{"compound": "InAu", "space_group": "P4/nmm", "method": "r2SCAN", "remark": "doubtful", "theoretical density [g/cm³]": 11.83}